amorphous InGaZnO4 with a low mass density of 4.75 g cm⁻³, O atom (bonded to 2 In and 1 Zn; 3.92 Å from the defect) at interstitial H (charge -1; as a hydroxyl; nearest metals Ga at 2.3 Å, In at 2.6 Å, Zn at 3.0 Å, Ga at 3.1 Å and In at 3.1 Å); r2SCAN (remark: not checked against measurements; a learned potential made the glass; metals trap two of the electrons, and in HSE06 such forms are almost never as stable as charge +1; without the cell's charged background, about 0.2 eV higher per unit of positive charge; with the core hole its sign may differ); initial-state O 1s binding-energy shift (relative to its element's mean in the defect-free film) -0.12 eV; initial-state O 1s binding-energy shift (relative to the same atom without the defect) 0.11 eV